DFT results

Al2SnSe (I-42d) was studied in mTASK, where its electron band mass equals 0.35 m₀.